Crystal  Case  Method  Remark  Segregation energy relative to the equivalent site in bulk Al3Sc (negative if bound), most stable site [eV]
L12 Al3Sc Σ5 (310)[001] STGB containing Mo substituted for Al  boundary loaded with 0.95 solute atoms per nm²  DFT (PBEsol)  not checked against measurements  -1.48